Computed values

At the PBE level, hexagonal Mo3CrN4 (No. 187) (remark: doubtful) shows an enthalpy of formation of -0.4 eV/atom.
According to SevenNet-l3i5 (machine-learned potential), hexagonal Y4As2S3 (No. 187) has an enthalpy of formation of -1.6 eV/atom.
According to PBEsol, trigonal LaLuO3 (No. 156) has an enthalpy of formation of -3.5 eV/atom.
At the PET-OMat-S (machine-learned potential) level, orthorhombic In2GaP3 (No. 36) shows an enthalpy of formation of -0.3 eV/atom.